DFT results

LDA + Kubo-Greenwood on PBEsol geometries gives random substitution of aluminum by molybdenum in ruthenium aluminide [Pm-3m] (11.8 per 100 lattice sites, or 24% of the Al sites, atoms at rest, averaged over directions) (remark: not checked against measurements) a residual resistivity ρ<sub>0</sub> of 134 μΩ cm and a ratio of residual resistivity ρ<sub>0</sub> to defect content of 11 μΩ cm per % of sites.
PBEsol + Kubo-Greenwood predicts that C atoms dispersed at random in the lattice interstices of rhodium [Fm-3m] (5.8 per 100 lattice sites, atoms at rest, averaged over directions) (remark: not checked against measurements) has a residual resistivity ρ<sub>0</sub> of 9.3 μΩ cm and a ratio of residual resistivity ρ<sub>0</sub> to defect content of 1.6 μΩ cm per % of sites.
PBEsol + Kubo-Greenwood predicts that N atoms dispersed at random in the lattice interstices of titanium disilicide [Fddd] (6.2 per 100 lattice sites, atoms at rest, averaged over directions) (remark: not checked against measurements) has a residual resistivity ρ<sub>0</sub> of 97.6 μΩ cm and a ratio of residual resistivity ρ<sub>0</sub> to defect content of 16 μΩ cm per % of sites.
r2SCAN + Kubo-Greenwood on PBEsol geometries predicts that a random distribution of tungsten vacancies in ditungsten nitride [I4<sub>1</sub>/amd] (3.1 per 100 lattice sites, or 5% of the W sites, atoms at rest, averaged over directions) (remark: not checked against measurements) has a residual resistivity ρ<sub>0</sub> of 83.3 μΩ cm and a ratio of residual resistivity ρ<sub>0</sub> to defect content of 27 μΩ cm per % of sites.
r2SCAN + Kubo-Greenwood on PBEsol geometries gives random substitution of silicon by tungsten in tungsten disilicide [I4/mmm] (5.8 per 100 lattice sites, or 9% of the Si sites, atoms at rest, averaged over directions) (remark: not checked against measurements; the true value may be far higher, owing to localization; the host has few or slow carriers, so it may be off severalfold; spin-orbit coupling, which is left out, would probably raise it) a residual resistivity ρ<sub>0</sub> of 360 μΩ cm and a ratio of residual resistivity ρ<sub>0</sub> to defect content of 62 μΩ cm per % of sites.
LDA + Kubo-Greenwood on PBEsol geometries gives a random distribution of tungsten vacancies in tungsten carbide [P-6m2] (5.9 per 100 lattice sites, or 12% of the W sites, atoms at rest, averaged over directions) (remark: not checked against measurements; some light atoms bonded to each other) a residual resistivity ρ<sub>0</sub> of 262 μΩ cm and a ratio of residual resistivity ρ<sub>0</sub> to defect content of 45 μΩ cm per % of sites.